In₆Ir (P4/mmm, No. 123), biaxial ε∥ = -1.5%, (110) plane by r²SCAN+SOC -> theoretical band gap 0.00 eV
Cd2Zn3Se5 (R3m), on the lattice of Mg2Zn3Se5 by DD-r²SCANH+SOC -> theoretical band gap 2.13 eV